Computed values

r²SCAN+U predicts that CoGeLi2O4 (Pc) has a mean electron mass of 0.48 m_e.

r2SCAN predicts that Cu2LuO2ScSe2 (P4mm) has a mean electron mass of 1.50 m_e.

r²SCAN+rVV10 gives EuY2Se4 (Pnma) a mean electron mass of 0.59 m_e.

r²SCAN+U gives Cd2F6Ni (P42/mnm) a mean electron mass of 0.48 m_e.

r2SCAN predicts that Cs2Cu3ZrF12 (R-3m) has a mean electron mass of 3.70 m_e.

r2SCAN predicts that Na2Pd(SO4)2 (P-1) has a mean electron mass of 19.00 m_e.

r²SCAN+rVV10 predicts that Zn2(TeO3)Cl2 (Pccn) has a mean electron mass of 6.00 m_e.

r2SCAN predicts that O7Pd2Pr2 (Fd-3m) has a mean electron mass of 0.96 m_e.

r2SCAN predicts that B2O6RbSb (Cc) has a mean electron mass of 0.63 m_e.

r²SCAN+rVV10 gives PbSe3 (P21/m) a mean electron mass of 0.28 m_e.

r²SCAN+U predicts that CaMnNbO6Sr (I-4m2) has a mean electron mass of 0.55 m_e.

r²SCAN+rVV10 predicts that CsMnSe2 (C2/c) has a mean electron mass of 2.20 m_e.